Simulation summary

## AlGeO3(10-10) slab in P-31m, no. 162, 16.8 Å film
LAK results
remark: doubtful: it includes the strain energy of another functional's geometry
surface energy: 1.48 J/m2

## Sc5Bi4Te in I4/m, no. 87, neutral vacancy on the scandium sublattice (next to 5 Bi and 1 Te), 30-atom cell, from the pure elements
PBEsol results
formation energy: 2.10 eV